Relaxed structures from a DFT study of the reaction O-H* + AlMe3 → O-AlMe2* + CH4 (first ligand exchange) on hydroxylated monoclinic HfO2(-111), with 2.3 terminal OH, 2.3 bridging OH and 2.3 H2O per nm²

They can include metastable forms and reference structures, such as a clean host or a free molecule. Learned potentials proposed many of the starting structures, and made any amorphous part.

A slab (AlC2H29Hf36O84), relaxed in r2SCAN+rVV10 with the first 54 atoms held:
152
Lattice="11.8704 0 0 -4.9449 11.0328 0 0 0 27.5" pbc="T T F"
H 5.781 0.335 6.001
H 0.175 4.016 6.001
H 6.436 7.677 6
H 2.74 1.61 6.149
H 3.403 8.965 6.148
O 3.085 2.509 6.249
H 2.27 3.106 6.204
H 9.008 5.277 6.155
H 8.532 6.772 6.205
O 3.746 9.864 6.249
H 2.931 10.46 6.204
O -2.521 6.178 6.25
O 6.57 0.337 6.549
O 7.226 7.679 6.548
O 0.965 4.016 6.55
H 7.351 2.435 6.778
H 1.745 6.111 6.779
H -3.86 9.795 6.774
O 7.866 3.129 7.224
O 2.26 6.805 7.224
O -3.345 10.486 7.223
O 10.631 0.476 7.784
O 5.025 4.154 7.785
O -0.58 7.831 7.784
O 4.208 0.469 7.934
O -1.397 4.146 7.936
O 4.867 7.824 7.935
Hf 9.511 2.274 8.338
Hf 3.906 5.952 8.338
Hf -1.699 9.63 8.337
Hf 3.778 2.548 8.42
Hf -1.828 6.225 8.42
Hf 4.438 9.903 8.42
O 8.237 0.675 8.486
O 2.632 4.353 8.487
O -2.974 8.031 8.483
Hf 6.253 0.118 8.597
O 1.75 1.951 8.561
Hf 0.649 3.796 8.598
O 8.016 5.628 8.565
Hf 6.913 7.473 8.598
O 2.41 9.307 8.561
Hf 0.501 0.396 8.899
Hf 6.766 4.074 8.9
Hf 1.161 7.751 8.899
O 5.815 2.093 9.198
O 0.21 5.771 9.199
O 6.476 9.449 9.198
O -0.583 2.231 9.48
O 5.682 5.909 9.48
O 0.077 9.586 9.479
O 8.479 3.11 9.806
O 2.873 6.789 9.806
O -2.731 10.466 9.805
O 3.739 2.847 10.461
O -1.865 6.527 10.464
O 4.399 10.205 10.457
O 6.619 0.163 10.837
O 1.013 3.85 10.843
O 7.282 7.513 10.843
O 0.202 0.293 11.021
O 6.47 3.971 11.022
O 0.867 7.644 11.024
Hf 5.463 1.993 11.362
Hf -0.15 5.675 11.365
Hf 6.123 9.351 11.359
O 4.207 0.414 11.607
Hf -0.268 2.298 11.623
O -1.404 4.092 11.596
Hf 6.002 5.97 11.618
O 4.866 7.769 11.599
Hf 0.398 9.645 11.614
O 9.648 1.685 11.825
Hf 8.508 3.487 11.815
O 4.036 5.363 11.811
Hf 2.909 7.168 11.808
O -1.561 9.035 11.817
Hf -2.702 10.841 11.804
Hf 8.393 0.101 12.038
Hf 2.79 3.777 12.037
Hf -2.81 7.451 12.051
O 1.765 1.81 12.382
O 8.031 5.48 12.406
O 2.434 9.162 12.392
O 7.231 1.941 12.573
O 1.624 5.615 12.598
O -3.974 9.293 12.567
O 4.515 2.932 12.944
O 5.166 10.274 12.935
O -1.087 6.583 12.959
O -0.244 2.683 13.637
O 6.001 6.309 13.633
O 0.418 9.986 13.623
O 3.229 7.229 13.935
O -2.373 10.914 13.928
O 8.827 3.538 13.954
O 2.433 3.672 14.189
O -3.177 7.359 14.193
O 3.092 11.031 14.189
Hf 1.486 1.698 14.509
Hf 7.738 5.384 14.537
Hf 2.143 9.055 14.526
O 0.229 0.139 14.81
Hf 7.594 1.967 14.804
Hf 1.986 5.649 14.767
Hf -3.618 9.331 14.789
O 5.608 1.41 14.87
O 6.494 3.818 14.924
O 0.905 7.489 14.88
O 6.265 8.775 14.899
Hf 4.485 3.238 14.98
O 0.028 5.089 15.024
Hf -1.14 6.914 15.017
Hf 5.129 10.582 14.97
Hf -1.276 3.495 15.134
Hf 4.998 7.184 15.107
Hf -0.609 10.859 15.076
O 9.633 1.621 15.482
O 4.001 5.309 15.478
O -1.574 8.998 15.45
O 9.482 5.307 15.613
O 3.881 8.981 15.639
O 3.216 1.624 15.655
O 0.392 2.553 16.173
O 6.668 6.373 16.176
O 1.04 10.021 16.191
H 7.178 7.07 16.624
H 1.564 10.714 16.63
H 0.879 3.179 16.725
O 7.257 1.698 16.85
O -3.931 9.102 16.837
O 1.778 5.363 16.927
O -0.6 7.012 17.146
O 5.83 10.632 17.138
H 11.115 0.502 17.234
H 5.964 2.55 17.191
O 5.061 3.022 17.179
H 6.641 10.035 17.193
H 2.658 5.36 17.323
H -0.283 7.918 17.254
H 8.035 1.737 17.414
H -3.14 9.067 17.382
H 4.441 2.403 17.582
H -1.567 4.021 17.66
Al 0.381 5.795 18.062
C -0.807 4.25 18.423
H -0.315 3.31 18.689
H -1.407 4.537 19.295
H 1.803 7.548 19.317
C 1.242 6.65 19.603
H 1.956 5.99 20.109
H 0.523 6.96 20.367

A slab (AlC2H29Hf36O84), relaxed in r2SCAN+rVV10 with the first 54 atoms held:
152
Lattice="11.8704 0 0 -4.9449 11.0328 0 0 0 27.5" pbc="T T F"
H 5.781 0.335 6.001
H 0.175 4.016 6.002
H 6.436 7.677 6
H 2.74 1.61 6.149
H 3.403 8.965 6.148
O 3.085 2.509 6.249
H 2.27 3.106 6.204
H 9.008 5.277 6.155
O -2.521 6.178 6.25
H 8.532 6.772 6.204
O 3.746 9.864 6.249
H 2.93 10.46 6.204
O 6.57 0.337 6.549
O 7.226 7.679 6.548
O 0.964 4.016 6.55
H 7.351 2.435 6.778
H 1.745 6.111 6.779
H -3.86 9.795 6.774
O 7.866 3.129 7.224
O 2.26 6.805 7.224
O -3.345 10.486 7.223
O 10.631 0.476 7.784
O 5.026 4.154 7.785
O -0.58 7.831 7.784
O 4.208 0.469 7.934
O -1.398 4.146 7.936
O 4.867 7.824 7.936
Hf 9.511 2.274 8.338
Hf 3.906 5.952 8.338
Hf -1.699 9.63 8.337
Hf 3.778 2.548 8.42
Hf -1.828 6.225 8.42
Hf 4.438 9.903 8.42
O 8.237 0.675 8.486
O 2.632 4.353 8.487
O -2.974 8.031 8.483
Hf 6.253 0.118 8.598
O 1.75 1.951 8.561
Hf 0.649 3.796 8.598
O 8.016 5.628 8.565
Hf 6.913 7.473 8.598
O 2.41 9.307 8.561
Hf 0.501 0.396 8.9
Hf 6.766 4.074 8.9
Hf 1.161 7.751 8.899
O 5.815 2.093 9.198
O 0.21 5.771 9.199
O 6.476 9.449 9.198
O -0.583 2.231 9.48
O 5.682 5.909 9.48
O 0.077 9.586 9.479
O 8.479 3.11 9.806
O 2.873 6.789 9.806
O -2.731 10.466 9.805
O 3.741 2.851 10.458
O -1.864 6.531 10.463
O 4.4 10.207 10.458
O 6.62 0.161 10.837
O 1.014 3.85 10.842
O 7.282 7.515 10.842
O 0.202 0.293 11.023
O 6.47 3.971 11.023
O 0.867 7.646 11.024
Hf 5.464 1.993 11.359
Hf -0.151 5.676 11.365
Hf 6.124 9.351 11.359
O 4.206 0.414 11.597
Hf -0.267 2.299 11.623
O -1.404 4.092 11.59
Hf 6.001 5.972 11.617
O 4.864 7.77 11.593
Hf 0.397 9.648 11.618
O 9.65 1.683 11.826
Hf 8.51 3.484 11.813
O 4.037 5.363 11.817
Hf 2.907 7.169 11.807
O -1.559 9.037 11.82
Hf -2.701 10.841 11.806
Hf 8.393 0.1 12.041
Hf 2.79 3.777 12.034
Hf -2.811 7.455 12.049
O 1.767 1.81 12.381
O 8.035 5.482 12.398
O 2.431 9.162 12.397
O 7.232 1.938 12.571
O 1.624 5.618 12.598
O -3.975 9.292 12.567
O 4.51 2.919 12.939
O 5.164 10.267 12.939
O -1.09 6.584 12.958
O -0.239 2.689 13.637
O 6.012 6.332 13.629
O 0.422 10.011 13.628
O 8.845 3.541 13.948
O 3.231 7.228 13.936
O -2.369 10.911 13.929
O 8.038 0.005 14.193
O 2.437 3.681 14.186
O -3.176 7.363 14.195
Hf 1.488 1.698 14.505
Hf 7.747 5.382 14.518
Hf 2.141 9.062 14.529
O 0.23 0.137 14.802
Hf 7.602 1.975 14.805
O 6.497 3.827 14.841
Hf 1.985 5.651 14.77
Hf -3.614 9.332 14.795
O 5.615 1.425 14.917
O 0.905 7.493 14.876
O 6.271 8.771 14.92
Hf 4.475 3.228 14.972
O 0.027 5.095 15.018
Hf -1.141 6.918 15.016
Hf 5.132 10.585 14.974
Hf -1.268 3.498 15.138
Hf 4.994 7.189 15.1
Hf -0.61 10.867 15.092
O 9.642 1.62 15.477
O 4.006 5.314 15.496
O -1.57 9.001 15.452
O 3.224 1.631 15.63
O 9.479 5.309 15.613
O 3.88 8.984 15.637
O 0.401 2.551 16.168
O 6.642 6.324 16.198
O 1.043 10.015 16.194
H 7.16 7.012 16.65
H 0.897 3.155 16.735
H 1.559 10.7 16.653
O -3.92 9.117 16.844
O 7.283 1.774 16.854
O 1.762 5.359 16.925
O 5.163 3.277 17.149
O -0.609 7.007 17.146
O 5.836 10.637 17.138
H 11.117 0.506 17.239
H 5.975 2.674 17.197
H 6.65 10.042 17.194
H 5.518 4.172 17.25
H 2.635 5.333 17.333
H -0.295 7.913 17.265
H 8.065 1.785 17.413
H -3.13 9.1 17.391
H -1.589 3.998 17.633
Al 0.359 5.779 18.058
C -0.834 4.233 18.399
H -0.341 3.297 18.674
H -1.444 4.522 19.265
H 1.803 7.497 19.339
C 1.209 6.617 19.615
H 1.888 5.939 20.142
H 0.48 6.954 20.358

A slab (AlC2H29Hf36O84), relaxed in r2SCAN+rVV10 with the first 54 atoms held:
152
Lattice="11.8704 0 0 -4.9449 11.0328 0 0 0 27.5" pbc="T T F"
H 5.781 0.335 6.001
H 0.175 4.016 6.001
H 6.436 7.677 6
H 2.74 1.61 6.149
H 3.403 8.965 6.148
O 3.085 2.509 6.249
H 2.27 3.106 6.204
H 9.008 5.277 6.155
H 8.532 6.772 6.205
O 3.746 9.864 6.249
H 2.931 10.46 6.204
O -2.521 6.178 6.25
O 6.57 0.337 6.549
O 7.226 7.679 6.548
O 0.965 4.016 6.55
H 7.351 2.435 6.778
H 1.745 6.111 6.779
H -3.86 9.795 6.774
O 7.866 3.129 7.224
O 2.26 6.805 7.224
O -3.345 10.486 7.223
O 10.631 0.476 7.784
O 5.025 4.154 7.785
O -0.58 7.831 7.784
O 4.208 0.469 7.934
O -1.397 4.146 7.936
O 4.867 7.824 7.935
Hf 9.511 2.274 8.338
Hf 3.906 5.952 8.338
Hf -1.699 9.63 8.337
Hf 3.778 2.548 8.42
Hf -1.828 6.225 8.42
Hf 4.438 9.903 8.42
O 8.237 0.675 8.486
O 2.632 4.353 8.487
O -2.974 8.031 8.483
Hf 6.253 0.118 8.597
O 1.75 1.951 8.561
Hf 0.649 3.796 8.598
O 8.016 5.628 8.565
Hf 6.913 7.473 8.598
O 2.41 9.307 8.561
Hf 0.501 0.396 8.899
Hf 6.766 4.074 8.9
Hf 1.161 7.751 8.899
O 5.815 2.093 9.198
O 0.21 5.771 9.199
O 6.476 9.449 9.198
O -0.583 2.231 9.48
O 5.682 5.909 9.48
O 0.077 9.586 9.479
O 8.479 3.11 9.806
O 2.873 6.789 9.806
O -2.731 10.466 9.805
O 3.738 2.848 10.458
O -1.866 6.527 10.465
O 4.399 10.201 10.46
O 6.62 0.16 10.837
O 1.013 3.847 10.843
O 7.281 7.515 10.843
O 0.204 0.291 11.022
O 6.469 3.971 11.021
O 0.867 7.647 11.024
Hf 5.464 1.993 11.359
Hf -0.153 5.676 11.369
Hf 6.125 9.349 11.36
O 4.207 0.414 11.603
Hf -0.265 2.293 11.617
O -1.402 4.09 11.6
Hf 6.001 5.971 11.618
O 4.864 7.771 11.603
Hf 0.397 9.648 11.62
O 9.648 1.682 11.816
Hf 8.509 3.484 11.809
O 4.035 5.365 11.815
Hf 2.907 7.172 11.807
O -1.562 9.036 11.815
Hf -2.699 10.839 11.809
Hf 8.394 0.098 12.04
Hf 2.79 3.776 12.034
Hf -2.81 7.451 12.055
O 1.77 1.808 12.387
O 8.033 5.482 12.399
O 2.429 9.162 12.403
O 7.232 1.937 12.569
O 1.623 5.622 12.59
O -3.973 9.288 12.574
O 4.511 2.928 12.934
O 5.172 10.275 12.94
O -1.088 6.591 12.964
O -0.241 2.654 13.63
O 6.008 6.323 13.631
O 0.41 9.99 13.632
O 8.836 3.542 13.937
O 3.211 7.226 13.943
O -2.376 10.913 13.935
O 8.038 0.001 14.188
O 2.432 3.676 14.188
O -3.174 7.347 14.205
Hf 1.485 1.694 14.517
Hf 7.745 5.379 14.523
Hf 2.134 9.067 14.545
O 0.234 0.136 14.836
Hf 7.595 1.971 14.799
Hf 1.978 5.65 14.763
Hf -3.611 9.325 14.797
O 5.605 1.425 14.888
O 6.498 3.823 14.856
O 6.269 8.766 14.913
Hf 4.471 3.223 14.969
O 0.023 5.079 14.951
Hf -1.122 6.929 15.03
O 0.895 7.492 14.955
Hf 5.133 10.582 14.976
Hf -1.273 3.494 15.1
Hf 4.989 7.186 15.098
Hf -0.608 10.861 15.103
O -1.573 8.993 15.438
O 9.636 1.622 15.475
O 4.014 5.303 15.484
O 3.221 1.63 15.638
O 9.468 5.276 15.649
O 3.883 8.984 15.631
O 0.368 2.593 16.198
O 6.639 6.333 16.2
O 1.07 10.061 16.173
H 7.148 7.043 16.632
H 1.575 10.755 16.631
H 0.882 3.209 16.738
O 7.261 1.725 16.843
O -3.918 9.07 16.843
O 1.805 5.44 16.91
O 5.831 10.607 17.145
H 5.956 2.643 17.199
O 5.155 3.257 17.15
H 2.715 5.354 17.224
O -0.779 6.74 17.188
H 6.637 10.005 17.198
H 11.123 0.47 17.265
H 5.524 4.146 17.254
H 8.039 1.709 17.407
H -1.528 6.182 17.435
H -3.121 9.072 17.382
Al 0.651 6.166 18.166
H 1.884 8.406 18.251
H -0.659 3.946 18.591
C 1.634 7.639 18.992
C -0.069 4.646 19.201
H 2.575 7.319 19.454
H 0.72 4.044 19.666
H 1.06 8.138 19.779
H -0.726 4.966 20.016
